First-principles data

r2SCAN meta-GGA gives Au at the Σ19 (116)[1-10] STGB in bcc Mo (substituting for Mo 0.9 Å from the boundary plane, one solute atom per 0.61 nm²) (remark: this method missed its lab check) a segregation energy relative to a substitutional site in bulk Mo (negative = favorable segregation) of -0.97 eV.